Calculations on OH⁺ formation by elimination of neutral Si(O)H from gas-phase Si(O)H(OH)⁺ with ωB97M-V//ωB97X-D3(BJ) (remark: not checked against measurements) yield a dissociation energy at 0 K of 7.94 eV.
Calculations on the gas-phase dissociation V(O)Me⁻ → VO⁻ + CH3 with ωB97M-V//ωB97X-D3(BJ) (remark: not checked against measurements) yield a dissociation energy at 0 K of 2.44 eV.
With ωB97M-V//ωB97X-D3(BJ), we obtain for the gas-phase dissociation HMe-amd⁺ → CH3NHC(CH3)NCH2⁺ + H (parent molecule: N,N'-dimethylacetamidine) (remark: not checked against measurements) a dissociation energy at 0 K of 1.43 eV.
With ωB97M-V//ωB97X-D3(BJ), we obtain for the gas-phase dissociation CH2⁺ → CH⁺ + H (remark: not checked against measurements) a dissociation energy at 0 K of 4.68 eV.
Calculations on the gas-phase dissociation RuMeCl3⁻ → RuMeCl2⁻ + Cl with ωB97M-V//ωB97X-D3(BJ) (remark: not checked against measurements; a ground state's spin is unsure) yield a dissociation energy at 0 K of 3.23 eV.
With ωB97M-V//ωB97X-D3(BJ), we obtain for gas-phase NH₂ elimination from Mo(NH₂)₂⁻ yielding Mo(NH₂)⁻ (remark: not checked against measurements) a dissociation energy at 0 K of 3.53 eV.
With ωB97M-V//ωB97X-D3(BJ), we obtain for AlCl(NH₂)₂⁻(g) → AlCl(NH₂)(g) + NH₂⁻(g) (remark: not checked against measurements; the ion is at best metastable) a dissociation energy at 0 K of 3.87 eV.
Calculations on the gas-phase dissociation AlH2(NMe3)⁺ → AlH(NMe3) + H⁺ with ωB97M-V//ωB97X-D3(BJ) (remark: not checked against measurements) yield a dissociation energy at 0 K of 10.76 eV.